Within DFT-r2SCAN, orthorhombic HfRhCu (space group Cmcm) is found to have a plasma frequency of 4.15 eV, a rms Fermi velocity of 4.03 ×10⁵ m/s, a resistivity times mean free path of 13.0 ×10⁻¹⁶ Ω m², a lowest plasma frequency of 3.71 eV, a highest plasma frequency of 4.58 eV and a resistivity times mean free path along best axis of 11.6 ×10⁻¹⁶ Ω m². monoclinic Ti<sub>4</sub>TaIr (space group C2/m) was studied in DFT-r2SCAN, where its plasma frequency equals 3.32 eV, its rms Fermi velocity equals 2.50 ×10⁵ m/s, its resistivity times mean free path equals 11.9 ×10⁻¹⁶ Ω m², its lowest plasma frequency equals 2.98 eV, its highest plasma frequency equals 3.57 eV and its resistivity times mean free path along best axis equals 10.7 ×10⁻¹⁶ Ω m². Within r2SCAN+rVV10, orthorhombic MnSAt (space group Pmmn) is found to have a plasma frequency of 2.34 eV, a rms Fermi velocity of 3.77 ×10⁵ m/s, a resistivity times mean free path of 40.8 ×10⁻¹⁶ Ω m², a lowest plasma frequency of 0.45 eV, a highest plasma frequency of 3.09 eV and a resistivity times mean free path along best axis of 26.7 ×10⁻¹⁶ Ω m². orthorhombic La<sub>4</sub>Ni<sub>3</sub>Ge<sub>8</sub> (space group Pmm2) was studied in DFT-r2SCAN, where its plasma frequency equals 3.66 eV, its rms Fermi velocity equals 5.06 ×10⁵ m/s, its resistivity times mean free path equals 19.7 ×10⁻¹⁶ Ω m², its lowest plasma frequency equals 1.71 eV, its highest plasma frequency equals 4.52 eV and its resistivity times mean free path along best axis equals 13.0 ×10⁻¹⁶ Ω m². orthorhombic La<sub>2</sub>CuHfS<sub>5</sub> (space group Cmc2<sub>1</sub>) was studied in DFT-r2SCAN, where its plasma frequency equals 2.20 eV, its rms Fermi velocity equals 4.62 ×10⁵ m/s, its resistivity times mean free path equals 51.4 ×10⁻¹⁶ Ω m², its lowest plasma frequency equals 0.57 eV, its highest plasma frequency equals 3.31 eV and its resistivity times mean free path along best axis equals 24.7 ×10⁻¹⁶ Ω m². monoclinic Sr<sub>2</sub>Cu<sub>2</sub>Zn<sub>3</sub> (space group C2/m) was studied in DFT-r2SCAN, where its plasma frequency equals 4.82 eV, its rms Fermi velocity equals 6.11 ×10⁵ m/s, its resistivity times mean free path equals 14.3 ×10⁻¹⁶ Ω m², its lowest plasma frequency equals 3.70 eV, its highest plasma frequency equals 5.53 eV and its resistivity times mean free path along best axis equals 11.3 ×10⁻¹⁶ Ω m². trigonal ScZrZn<sub>2</sub>Ga<sub>2</sub> (space group P-3m1) was studied in DFT-r2SCAN, where its plasma frequency equals 3.47 eV, its rms Fermi velocity equals 4.49 ×10⁵ m/s, its resistivity times mean free path equals 19.5 ×10⁻¹⁶ Ω m², its lowest plasma frequency equals 2.89 eV, its highest plasma frequency equals 3.73 eV and its resistivity times mean free path along best axis equals 17.3 ×10⁻¹⁶ Ω m². monoclinic Y<sub>4</sub>PtSeS<sub>2</sub> (space group P2/m) was studied in DFT-r2SCAN, where its plasma frequency equals 2.94 eV, its rms Fermi velocity equals 3.94 ×10⁵ m/s, its resistivity times mean free path equals 23.8 ×10⁻¹⁶ Ω m², its lowest plasma frequency equals 2.72 eV, its highest plasma frequency equals 3.30 eV and its resistivity times mean free path along best axis equals 19.8 ×10⁻¹⁶ Ω m². YNiC (space group P42/mmc) was studied in DFT-r2SCAN, where its plasma frequency equals 3.65 eV, its rms Fermi velocity equals 4.61 ×10⁵ m/s, its resistivity times mean free path equals 17.9 ×10⁻¹⁶ Ω m², its lowest plasma frequency equals 1.11 eV, its highest plasma frequency equals 4.40 eV and its resistivity times mean free path along best axis equals 12.4 ×10⁻¹⁶ Ω m². Within DFT-r2SCAN, Pd6AgZn2 (space group Fmmm) is found to have a plasma frequency of 5.97 eV, a rms Fermi velocity of 7.21 ×10⁵ m/s, a resistivity times mean free path of 10.8 ×10⁻¹⁶ Ω m², a lowest plasma frequency of 5.90 eV, a highest plasma frequency of 6.02 eV and a resistivity times mean free path along best axis of 10.5 ×10⁻¹⁶ Ω m². Within DFT-r2SCAN, tetragonal Ti<sub>4</sub>Ru<sub>5</sub>Zn (space group P4/mmm) is found to have a plasma frequency of 4.57 eV, a rms Fermi velocity of 5.16 ×10⁵ m/s, a resistivity times mean free path of 13.6 ×10⁻¹⁶ Ω m², a lowest plasma frequency of 4.38 eV, a highest plasma frequency of 4.66 eV and a resistivity times mean free path along best axis of 13.5 ×10⁻¹⁶ Ω m². Within DFT-r2SCAN, orthorhombic SrAg<sub>2</sub>GaAl (space group Imm2) is found to have a plasma frequency of 5.05 eV, a rms Fermi velocity of 8.18 ×10⁵ m/s, a resistivity times mean free path of 16.5 ×10⁻¹⁶ Ω m², a lowest plasma frequency of 4.62 eV, a highest plasma frequency of 5.37 eV and a resistivity times mean free path along best axis of 14.5 ×10⁻¹⁶ Ω m². Sc3MgO (space group Cm) was studied in DFT-r2SCAN, where its plasma frequency equals 1.55 eV, its rms Fermi velocity equals 1.53 ×10⁵ m/s, its resistivity times mean free path equals 35.0 ×10⁻¹⁶ Ω m², its lowest plasma frequency equals 1.29 eV, its highest plasma frequency equals 1.79 eV and its resistivity times mean free path along best axis equals 28.0 ×10⁻¹⁶ Ω m². Within DFT-r2SCAN, orthorhombic Ag<sub>4</sub>AuZn<sub>2</sub> (space group Pbam) is found to have a plasma frequency of 6.86 eV, a rms Fermi velocity of 10.2 ×10⁵ m/s, a resistivity times mean free path of 11.3 ×10⁻¹⁶ Ω m², a lowest plasma frequency of 6.16 eV, a highest plasma frequency of 7.33 eV and a resistivity times mean free path along best axis of 10.4 ×10⁻¹⁶ Ω m². Within r2SCAN+U, orthorhombic CuMgRhO<sub>4</sub> (space group Imma) is found to have a plasma frequency of 1.41 eV, a rms Fermi velocity of 1.80 ×10⁵ m/s, a resistivity times mean free path of 46.2 ×10⁻¹⁶ Ω m², a lowest plasma frequency of 1.04 eV, a highest plasma frequency of 1.93 eV and a resistivity times mean free path along best axis of 25.2 ×10⁻¹⁶ Ω m². hexagonal Laves phase ScOs<sub>2</sub> was studied in DFT-r2SCAN, where its plasma frequency equals 4.05 eV, its rms Fermi velocity equals 3.49 ×10⁵ m/s, its resistivity times mean free path equals 11.0 ×10⁻¹⁶ Ω m², its lowest plasma frequency equals 3.12 eV, its highest plasma frequency equals 5.46 eV and its resistivity times mean free path along best axis equals 6.22 ×10⁻¹⁶ Ω m².